First-principles data

Task: estimate the r²SCAN result for La3Mg3Pt2Cu (space group P-62m, hexagonal).
Answer: NN Mg–Cu separation 2.75 Å, NN Mg–Pt separation 3.02 Å and NN La–Pt separation 3.10 Å

Task: estimate the r²SCAN result for HfPdAgIn (space group F-43m, cubic).
Answer: NN Ag–In separation 2.87 Å, NN Hf–Pd separation 2.87 Å and NN Pd–In separation 2.87 Å

Task: estimate the r²SCAN+rVV10 result for Rb4La3UTe8 (space group R-3m).
Answer: NN U–Te separation 3.21 Å, NN La–Te separation 3.24 Å and NN Rb–Te separation 3.64 Å

Q: What does r²SCAN+rVV10 give for Y2CuInSe4 (space group Cmcm, orthorhombic)?
A: The NN Cu–Se separation is 2.44 Å, the NN Y–Se separation is 2.82 Å and the NN In–Se separation is 3.14 Å.

Task: estimate the r²SCAN result for Mg3IrCu2In3 (space group P-62m, hexagonal).
Answer: NN Mg–Ir separation 2.64 Å, NN Mg–Cu separation 2.79 Å and NN Ir–In separation 2.87 Å

Task: estimate the r²SCAN+rVV10 result for Fr3Hg2Cl7 (space group I4/mmm).
Answer: NN Hg–Cl separation 2.60 Å and NN Fr–Cl separation 3.52 Å

Q: What does r²SCAN+rVV10 give for CsLiSnBr6 (space group P312, trigonal)?
A: The NN Sn–Br separation is 2.62 Å, the NN Li–Br separation is 2.70 Å and the NN Cs–Br separation is 3.56 Å.

Q: What does r²SCAN+rVV10 give for K2NaTaTe4 (space group I-42m, tetragonal)?
A: The NN Ta–Te separation is 2.62 Å, the NN Na–Te separation is 3.15 Å and the NN K–Te separation is 3.51 Å.

Q: What does r²SCAN give for Na3In3RhO8 (space group R-3m, rhombohedral)?
A: The NN Rh–O separation is 2.02 Å, the NN In–O separation is 2.18 Å and the NN Na–O separation is 2.42 Å.

Task: estimate the r²SCAN+rVV10 result for Cs2TcCl4F2 (space group C2/m, monoclinic).
Answer: NN Tc–F separation 1.94 Å, NN Tc–Cl separation 2.37 Å and NN Cs–F separation 2.98 Å

Task: estimate the r²SCAN+rVV10 result for C12H10O4 (space group P-1, triclinic).
Answer: NN H–O separation 1.02 Å, NN C–H separation 1.08 Å, NN C–O separation 1.21 Å and minimum C–C interatomic distance 1.36 Å

Q: What does r²SCAN+rVV10 give for LiBa2LaTe4 (space group P2/m, monoclinic)?
A: The NN Li–Te separation is 3.19 Å, the NN La–Te separation is 3.21 Å and the NN Ba–Te separation is 3.45 Å.

Task: estimate the r²SCAN+rVV10 result for TaRuSe4 (space group Pmn2_1, orthorhombic).
Answer: NN Ta–Se separation 2.48 Å and NN Ru–Se separation 2.52 Å

Task: estimate the r²SCAN+U result for Ba3NpF10 (space group Cmcm).
Answer: NN Np–F separation 2.19 Å and NN Ba–F separation 2.63 Å

Task: estimate the r²SCAN result for TiPd4Pt (space group Cmmm, orthorhombic).
Answer: NN Ti–Pd separation 2.70 Å and NN Pd–Pt separation 2.72 Å

Q: What does r²SCAN give for ScIn3F6 (space group Fmmm)?
A: The NN Sc–F separation is 2.00 Å and the NN In–F separation is 2.51 Å.

Task: estimate the r²SCAN result for Y2CuAu3 (space group P4mm, tetragonal).
Answer: NN Y–Au separation 2.87 Å, NN Cu–Au separation 2.91 Å and NN Y–Cu separation 2.91 Å

Q: What does r²SCAN give for PdAuSn6 (space group C2/m)?
A: The NN Pd–Sn separation is 2.66 Å and the NN Au–Sn separation is 2.74 Å.

Task: estimate the r²SCAN+rVV10 result for Y8PTe4S3 (space group R-3m).
Answer: NN Y–P separation 2.74 Å, NN Y–S separation 2.75 Å and NN Y–Te separation 3.11 Å

Task: estimate the r²SCAN result for Ga2Hf5N3 (space group R-3m, rhombohedral).
Answer: NN Hf–N separation 2.24 Å and NN Ga–Hf separation 2.86 Å

Task: estimate the r²SCAN result for Hf8RhPd3 (space group P4/mmm, tetragonal).
Answer: NN Hf–Rh separation 2.83 Å and NN Hf–Pd separation 2.87 Å

Q: What does r²SCAN give for ordered Ba0.25Sr0.25Ca0.5In (space group R-3m, rhombohedral)?
A: The NN Sr–In separation is 3.40 Å, the NN Ca–In separation is 3.41 Å and the NN Ba–In separation is 3.50 Å.

Q: What does r²SCAN give for Li4Be3(PO4)3I (space group P-43n, cubic)?
A: The NN P–O separation is 1.54 Å, the NN Be–O separation is 1.62 Å, the NN Li–O separation is 1.97 Å and the NN Li–I separation is 2.75 Å.

Q: What does r²SCAN give for VPd6Pt2 (space group Fmmm, orthorhombic)?
A: The NN Pd–Pt separation is 2.67 Å and the NN V–Pt separation is 2.68 Å.

Q: What does r²SCAN give for K3Ba2TcO6 (space group C2/m, monoclinic)?
A: The NN Tc–O separation is 1.99 Å, the NN Ba–O separation is 2.60 Å and the NN K–O separation is 2.61 Å.

Q: What does r²SCAN give for Ti2MnRh3 (space group P4/mmm, tetragonal)?
A: The NN Ti–Rh separation is 2.61 Å and the NN Mn–Rh separation is 2.70 Å.

Task: estimate the r²SCAN result for Ca4Pt3Cu (space group Pmm2, orthorhombic).
Answer: NN Pt–Cu separation 2.53 Å, minimum Pt–Pt interatomic distance 2.76 Å and NN Ca–Pt separation 2.92 Å

Q: What does r²SCAN give for RuP4 (ruthenium tetraphosphide) (space group C2/c, monoclinic)?
A: The minimum P–P interatomic distance is 2.17 Å and the NN Ru–P separation is 2.30 Å.

Q: What does r²SCAN give for CrRh12Pt3 (space group P4/mmm, tetragonal)?
A: The NN Cr–Rh separation is 2.66 Å, the minimum Rh–Rh interatomic distance is 2.66 Å and the NN Rh–Pt separation is 2.70 Å.

Task: estimate the r²SCAN result for LaTi2Co2 (space group I4/mmm, tetragonal).
Answer: minimum Co–Co interatomic distance 2.43 Å, NN Ti–Co separation 2.46 Å and NN La–Co separation 3.20 Å

Task: estimate the r²SCAN result for Zr5Zn3 (space group I4/mcm, tetragonal).
Answer: minimum Zn–Zn interatomic distance 2.62 Å, minimum Zr–Zr interatomic distance 2.62 Å and NN Zr–Zn separation 2.86 Å

Q: What does r²SCAN give for Rh3Bi2Te2 (space group P21/c)?
A: The NN Rh–Te separation is 2.59 Å and the NN Rh–Bi separation is 2.75 Å.